[r2SCAN+rVV10] CrPSeS3 (C2/m), at 600 K: median speed of heat-carrying phonons along the highest-κ direction = 2.7 km s⁻¹, κ-weighted median phonon lifetime for transport along the most conductive direction = 12 ps
[r2SCAN + SOC] ottemannite Sn2S3, p-type conduction (remark: The undoped crystal's own electrons and holes change the coefficient by 10 μV/K or more up to 10¹⁹ per cm³ at 900 K, and the second set's often at heavier doping and lower temperature too. Those values hang on the gap, and on giving electrons and holes the same relaxation time. r2SCAN usually makes a gap too narrow. HSE06 gives these bands a gap of 1.24 eV): Seebeck coefficient at 900 K and a carrier concentration of 1e+18 cm⁻³ = 46 μV/K, Seebeck coefficient at 900 K and a carrier concentration of 1e+19 cm⁻³ = 426 μV/K, Seebeck coefficient at 900 K and a carrier concentration of 1e+20 cm⁻³ = 272 μV/K, Seebeck coefficient at 900 K and a carrier concentration of 1e+21 cm⁻³ = 86 μV/K